First-principles data

[transition-state theory on r2SCAN+rVV10] bare TiN(100) surface, tricarbonyl(trimethylenemethane)ruthenium adsorbed on a full inhibitor layer of 2,2,6,6-tetramethyl-3,5-heptanedione (enol) (bound by Hthd → C11H19O2* + ½ H2; 1.7 per nm²), 1.78 nm² surface unit cell (remark: not checked against measurements; with estimated vibrations): base-10 logarithm of the rate constant for desorption of the intact molecule in s⁻¹ at 150 °C = 12.8